Calculated properties

* β-N₄Si₃, aluminum replacing silicon, lowest-energy configuration for each charge state: r²SCAN (remark: not checked against measurements) acceptor ionization energy (0/−) 0.18 eV, pressure coefficient of the (0/-1) transition level relative to the valence band maximum 0 meV/GPa, linear pressure coefficient of E_CBM − ε(0/-1) 15 meV/GPa
* first transition state in the aqueous cleavage of the Si-Si bond of Si(SiH3)F2-SiH3 (a cluster model of silicon) by HF, 4 further explicit waters, etchant at 1 mol/L, associative path; at this point: Si-F forms and H transfer: ωB97M-V/SMD//B3LYP-D4 Si(central)–Si(leaving) Wiberg index 0.94, charge of the central Si in Knizia's intrinsic atomic orbital scheme 1.15 e, partial charge on the leaving silicon from intrinsic atomic orbital analysis 0.37 e, Si-F Wiberg bond order (forming bond) 0.11
* silicon (100)-(2×1) with a single fluorine on each dimer atom, etch step (*Si)SiF3 + *Si-F → *Si + *Si + SiF4(g) (SiF4 leaving, with a neighbour's F; once the site has reacted with 2 F2), in-plane supercell area: 1.18 nm2: rev-vdW-DF2//r2SCAN+rVV10 (remark: not checked against measurements) ΔE_rxn before desorption of the products 0.28 eV
* the reaction CH3NC(CH3)NCH* → CH3NC(CH3)NC* + H* on Ru(10-15): rev-vdW-DF2 (remark: not checked against measurements) surface reaction energy ΔE, each adsorbate in its own cell -0.46 eV
* CW (P6̄m2), freestanding 0.43 nm thick membrane with (0001) surface orientation, made, thickness 3 atomic layers, two W-terminated surfaces, T = 300 K, I ∥ [11̄00]: PBEsol on rescaled r2SCAN geometries (remark: not checked against measurements; very sensitive to the Fermi level) width-normalised ballistic conductance for a chemical potential shift of -0.2 eV 3.48 G₀/nm, width-normalised ballistic conductance for a chemical potential shift of -0.1 eV 3.07 G₀/nm, width-normalised ballistic conductance for a chemical potential shift of +0.1 eV 5.38 G₀/nm, width-normalised ballistic conductance for a chemical potential shift of +0.2 eV 6.70 G₀/nm
* the reaction MoO2Br2* + H* → MoO2Br* + HBr* on Si-terminated hexagonal MoSi2(10-11): RPBE//rev-vdW-DF2 Ea relative to separately adsorbed reactants 1.32 eV
* layer of H adatoms on the (321) surface of Mo, periodic surface cell of 1.11 square nanometres: rev-vdW-DF2 average formation energy per adsorbate at a coverage of 16.2 nm⁻², relative to gas-phase H₂ -0.65 eV, average formation energy per adsorbate at a coverage of 21.6 nm⁻², relative to gas-phase H₂ -0.53 eV, average formation energy per adsorbate at a coverage of 23.4 nm⁻², relative to gas-phase H₂ -0.46 eV
* gas-phase dissociation CH2FCN⁻ (much stretched) → CHFCN⁻ + H, parent molecule: fluoroacetonitrile: ωB97M-V//ωB97X-D3(BJ) (remark: not checked against measurements) ΔE_diss(0 K) 2.34 eV
* gaseous FeI2(CO)⁺, rearranged, cation of: carbonyldiiodoiron: ωB97M-V//ωB97X-D3(BJ) (remark: spin-contaminated) spin multiplicity of the ground state 4
* the reaction W(C6H6)2* → W(cyclo[CCHCHCHCHCH])(C6H6)* + H* on Si-terminated tetragonal WSi2(112): rev-vdW-DF2 (remark: this method missed its lab check; the barrier may be too low, as DFT didn't follow the whole path; the barrier may be far too high, as the path may not begin at the reactant's lowest pose; no saddle, as the path falls straight to the products) proposed-path barrier height above the adsorbed initial state 0.44 eV, Ea,app along the proposed path (gas-phase reactant as reference) -0.84 eV
* corundum (Al₂O₃), defect pair of germanium replacing aluminum and a vacant aluminum site, charge +1, spin 3/2, about C3 symmetry, nucleus: Al with 6 O at 1.79 to 2.04 Å, 1.94 Å from the atom with the most spin, mean of 3 alike: r2SCAN on HSE06 geometries (remark: a state with opposed spins is lower; the ground state is unsure) site spin magnetisation (Voronoi-cell integration) -0.006 electrons
* β-Ga₂O₃, magnesium replacing gallium, Ga site, CN = 6 (O), d_avg = 2.00 Å, M = 2 μB (q = +1), 1 μB (q = 0), metastable at q = 0: HISS (remark: the carrier changes its orbital on the way; such barriers missed their lab check, and real ones can be far lower) ΔEb for e⁻ capture (Marcus), initial charge state +1 1.77 eV
* NiSi (Pnma), palladium diffusion by exchange with a vacancy, at a Si lattice site with a paired Si vacancy, cell axes ordered b < a < c: r²SCAN (remark: this method missed its lab check; may not be converged with the cell's size; an upper bound) activation energy of diffusion at a fixed vacancy concentration 1.28 eV
* H interstitial near the amorphous HfO₂/amorphous In₃GaZn₂O₈ interface, 3.0 Å into the amorphous In3GaZn2O8 from interface 1, bonded to 1 O at charge +1, bonded to 2 O at charge -1, Fermi level at the VBM of amorphous In3GaZn2O8, against H2 molecules: r²SCAN (remark: one site in one model; the H stays a proton, with its electrons on the stack's own atoms; its depth differs with its charge; not checked against measurements) formation energy (q = -1) 2.47 eV
* electron-impact cracking of WO₂(NH₂) gas to WO(NH₂)⁺ + O + 2e⁻: ωB97M-V//ωB97X-D3(BJ) (remark: not checked against measurements; a ground state's spin is unsure) thermochemical threshold at 0 K 15.09 eV
* freestanding GaS monolayer with one S atom replaced by O₂: HSE06 (remark: not checked against measurements) E_f(q=0), references O₂ gas and α-S -3.58 eV
* (100)-oriented Si₀.₅Ge₀.₅ (2×1 reconstruction, starting termination of one H per dimer atom, subsequent HCl uptake of 1.6 nm⁻²), recoil ejection of SiH2 from the surface, kick along the outward normal to the group SiH2 as a whole, which has 1 Si-Si and 1 Si-Ge bonds to the surface and whose Si lies 1.87 Å below the highest atom, 1.22 nm² cell at 0 K, one trajectory after a recoil of 5.673 eV: r2SCAN molecular dynamics potential energy change at 182.15 fs 4.77 eV
* orthorhombic Hf0.5Zr0.5O2 between W(001) electrodes, model's only Zr atom bonded to five O in the orthorhombic Hf0.5Zr0.5O2 in a stack: PBEsol on r2SCAN geometries (remark: atoms' shifts narrowly missed their lab check; one small model of the interface; the shift's zero is unsure by a few tenths of an eV) initial-state Zr 3d binding-energy shift (relative to the mean line 3 to 5.5 Å from the metal in the orthorhombic Hf0.5Zr0.5O2) -0.59 eV
* amorphous 2:1:2 indium-gallium-zinc oxide, O atom (bonded to 2 In, 1 Ga and 1 Zn; 3.53 Å from the defect) at an O vacancy holding two H (charge +2; as one H on metal and a hydroxyl; the missing O was bonded to 2 In and 2 Zn; nearest metals In at 2.2 Å, In at 2.6 Å, Zn at 2.7 Å, Zn at 3.0 Å and In at 3.8 Å): HSE06 on r2SCAN geometries (remark: such values missed their lab check; a learned potential made the glass; the structure isn't a minimum in HSE06; the sign means little, as η is near 1) ¹⁷O quadrupolar coupling constant C_Q -0.85 MHz
* dissociative electron ionisation of isolated Sb(OH)₂ (products: Sb(OH), OH⁺, 2 e⁻): CCSD(T)//ωB97X-D3(BJ) (remark: not checked against measurements) thermochemical threshold at 0 K 16.32 eV
* isolated system of one neutral neon atom and one neutral vanadium atom, energetically lowest electronic state obtained: scalar-relativistic r2SCAN HOMO energy at 2.6 Å -2.75 eV
* gaseous Ru(EtCp)(dmpd)⁻, rearranged, anion of: (2,4-dimethylpentadienyl)(ethylcyclopentadienyl)ruthenium (DER): ωB97M-V//ωB97X-D3(BJ) (remark: the ion is at best metastable) spin multiplicity of the ground state 2
* one Pt atom on free-standing pristine monolayer h-BN, at 2% biaxial tension: rev-vdW-DF2 on r2SCAN+rVV10 geometries (remark: the same calculation in r2SCAN+rVV10 missed its lab check) binding energy at the global-minimum site with respect to the free atom, positive if bound 1.91 eV, transition-state energy for penetration relative to the free atom 3.76 eV
* L10 CdPd, r2SCAN-relaxed structure: HSE06 mean Fermi velocity vF 14.1 ×10⁵ m/s
* amorphous 5:1:3 indium-gallium-zinc oxide, Ga atom (bonded to 4 O; 2.64 Å from the defect) at interstitial H (charge -1; as H on metal; nearest metals In at 1.8 Å, Ga at 2.0 Å, Ga at 2.6 Å, Zn at 2.8 Å and In at 3.4 Å): r²SCAN (remark: not checked against measurements; a learned potential made the glass; usually not the lowest form at this charge; without the cell's charged background, about 0.2 eV higher per unit of positive charge; with the core hole its sign may differ) initial-state chemical shift of the Ga 1s binding energy from its mean in the defect-free film -0.41 eV, Ga 1s BE shift (initial state only, same atom, defective minus pristine) 0.02 eV
* reaction CoO₂(g) → CoO(g) + O(g): PBE0-D3(BJ)//ωB97X-D3(BJ) (remark: not checked against measurements; a ground state's spin is unsure) D_0 3.50 eV
* Si(001)-2×1 with H background coverage around the reaction site and one Sb atom just beneath that site, reaction SiH2Cl2(g) → SiH2Cl* + Cl* (dissociative adsorption) at the two atoms of one dimer (bare Si and bare Si), 2.36 nm² simulation cell: RPBE//r2SCAN+rVV10 (remark: r2SCAN+rVV10 missed its lab check on barriers) Ea from the adsorbed state 0.47 eV, ΔETS with reactants at infinite separation as reference 0.72 eV, energy barrier of the reverse step 1.48 eV, effective energy barrier (largest climb from any state to any later state on the path) 0.72 eV
* α-PbO2-type TiO2, stress-free, space group Pbcn: r2SCAN+rVV10 (remark: not checked against measurements; the α-PbO2-type cell's phonons weren't tested) average Ti bond length 1.941 angstrom, effective coordination number of Ti 5.6
* Mo-doped SnO₂ (P42/mnm, 4.17% of Sn sites substituted, 1.1×10²¹ cm⁻³), periodic dopants in charge state q = 0, undoped lattice parameters from r2SCAN, w/o SOC: TASK on r2SCAN geometries (remark: not checked against measurements) calculated mean energy of the second-lowest majority-spin Mo d level in the gap (above the valence band edge) 2.53 eV, calculated bottom of the second-lowest majority-spin Mo d level in the gap (above the valence band edge) 2.50 eV, calculated top of the second-lowest majority-spin Mo d level in the gap (above the valence band edge) 2.55 eV, filling of the second-lowest majority-spin Mo d level in the gap 100 %, share on Mo of the second-lowest majority-spin Mo d level in the gap 72 %
* wet-etch step in which aqueous H₃O⁺ breaks the Si-F bond of SiH(SiH₃)₂-F (a model cluster for silicon previously etched with a halogen) by acid hydrolysis, associative pathway, 3 additional explicit waters, etchant concentration 1 mol/L: DLPNO-CCSD(T)/CBS//B3LYP-D4 plus ωB97M-V/SMD solvation (remark: this method missed its lab check; probably too high, as the hydronium must stay beside the bond) Gibbs free energy barrier at 25 °C (largest rise from the reactants or any preceding minimum) 99.6 kJ/mol, log10 of the reaction rate per bond in 1/s from the Eyring equation at 25 °C with 1 M etchant -4.7
* AlPPt₅ (P4/mmm), r2SCAN-relaxed structure: LAK + Boltzmann transport with a constant relaxation time (remark: the same calculation in r2SCAN missed its lab check on Hall coefficients for a constant mean free path; a component's sign depends on the scattering that is assumed) ordinary RH at 295 K (H ∥ a, low-field limit, negative if electron-like) 12.1 ×10⁻¹⁰ m³/C, ordinary weak-field Hall coefficient at 295 K with the field along the c axis (negative for electron-like carriers) 7.42 ×10⁻¹⁰ m³/C, 295 K ordinary Hall coeff. (low field, avg. over directions, − for electrons, + for holes) 10.6 ×10⁻¹⁰ m³/C
* gas-phase dissociative electron attachment e⁻ + Hf(NMe2)3(OMe) → Hf(NMe2)3⁻ + OCH3: B2GP-PLYP-D3(BJ)//ωB97X-D3(BJ) (remark: not checked against measurements) thermochemical threshold at 0 K 5.15 eV